Simulation summary

* junction with 4 monolayers of bcc Ta(110) between two fcc Rh(111) electrodes, written from the bottom layer up, lattice-matched with 11:9:11 surface cells, strains up to 0.4%, close-packed rows misoriented by 5° at the lower interface and 5° at the upper, upper lead in the same crystal orientation as the lower: LAK + Landauer transport (remark: the same calculation in r2SCAN missed its lab check on sharp joins of pure metals; an idealized interface) specific resistance 1.57 fΩ m², mean electron reflection probability 77.8 %, Landauer conductance per area 0.4942 ×10¹⁵ S/m²